Simulation summary

compound & symmetry & case & functional & remark & result \\
\hline
N vacancy near the SiO2/polar-Al0.25Ga0.75N interfaces & - & 5.9 Å into the Al0.25Ga0.75N from interface 2, the N face, (000-1), of Al0.25Ga0.75N against SiO2, total charge +2, reaction: H in the N vacancy → the vacancy + H on a nearby anion & r2SCAN + harmonic transition-state theory & one path at one site in one model; the products have a lower arrangement; only H's modes are counted; no tunnelling; not checked against measurements & k_H/k_D for the reverse reaction at 125 °C 3.9; k_H/k_D for the reverse reaction at 400 °C 2.3 \\
alpha-quartz SiO2 & - & Zr atom occupying a Si lattice site adjacent to interstitial K, charge 0, spin 1/2, about C1 symmetry, nucleus: K with 8 O at 2.43 to 3.04 Å, part of the defect, 3.22 Å from the atom with the most spin & DFT-HSE06 & this charge is never the stable one & ³⁹K nuclear quadrupole coupling constant (NQCC), eQV_zz/h -5.06 MHz; η 0.65; net unpaired spin inside the atomic Voronoi polyhedron 0.009 electrons; spin-up minus spin-down s occupation in the atom's PAW sphere 0.001 electrons; p-projected spin magnetization within the atom's PAW sphere 0.001 electrons; N_d↑ − N_d↓ in the atom's PAW sphere 0.001 electrons \\
2H-MoS2 & P6_3/mmc & O atom occupying a S lattice site, 2H polytype, at the measured lattice, charge 0, C3v symmetry, local vibrational mode: the 3rd highest of 3, mostly of atoms other than the defect's O, in a phonon gap & DFT-HSE06 & its lab check passed, but had no case like this & harmonic vibrational wavenumber 256 cm^-1 \\
am-HfO2 with a surface F concentration of 6.7 at./nm² & - & surface Hf atom (bonded to 3 O and 4 F, and to O of the adsorbate; 2.7 Å below the adsorbate-free surface's top heavy atom) beside intact adsorbed N2O, θ = 0.84 nm⁻² & HSE06 ΔSCF on r2SCAN+rVV10 geometries & its lab check passed, but had no case like this; one small patch, and a learned potential made the glass; the surface is metastable, as it has a lower form; its calibration, in a metal, may not carry over; less sure for a transition metal in a compound & Hf 4f7/2 core ionization energy (relative to the vacuum level of the surface with no adsorbate, calibrated using one experimental peak) 22.86 eV \\
Ta(CH3OH)(CH3O)3(NH2)(ads) → Ta(CH3O)3(NH2)(ads) + CH3OH(ads) on ε-TaN(10-11) (N termination) & - & - & optB88-vdW//rev-vdW-DF2 & the same calculation in rev-vdW-DF2 missed its lab check & transition-state energy relative to the adsorbed reactant 0.42 eV \\
amorphous In-Ga-Zn-O (In:Ga:Zn = 5:1:6) & - & Zn atom (bonded to 4 O at 1.88 to 2.09 Å), defect-free quenched configuration #6 & LAK on r2SCAN geometries & such values missed their lab check; a learned potential made the glass & electric quadrupole interaction constant C_Q(⁶⁷Zn) -26.1 MHz \\
surface step Nb(CH3)3Cl2* + H* → Nb(CH3)2Cl2* + CH4* on the Si-terminated NbSi2(10-12) surface carrying 9.8 preadsorbed H per nm² & - & surface cell area 1.53 nm² & harmonic transition-state theory on RPBE//rev-vdW-DF2 & the layer rearranges into a higher form than its reference, and a lower one may exist; may be too fast, as any rise to the separated fragments isn't counted & log10 of the site-normalized forward rate constant in s⁻¹ at unit coverages, 200 °C 9.5; log10 of the site-normalized forward rate constant in s⁻¹ at unit coverages, 300 °C 10.3; log10 of the site-normalized forward rate constant in s⁻¹ at unit coverages, 400 °C 10.8 \\
Ag & Fm-3m & free-standing 0.71 nm thick (111) film, 3 atomic layers, with 6.9 H atoms/nm² adsorbed in an ordered layer on the top face, 300 K, current along [1-21] & DFT-r2SCAN & not checked against measurements; the adsorbed layer is unstable against desorbing as molecules & ballistic electrical conductance per unit width with a rigid -0.2 eV shift of the Fermi level 5.78 G₀/nm; ballistic electrical conductance per unit width with a rigid -0.1 eV shift of the Fermi level 5.63 G₀/nm; ballistic electrical conductance per unit width with a rigid +0.1 eV shift of the Fermi level 5.60 G₀/nm; ballistic electrical conductance per unit width with a rigid +0.2 eV shift of the Fermi level 6.23 G₀/nm \\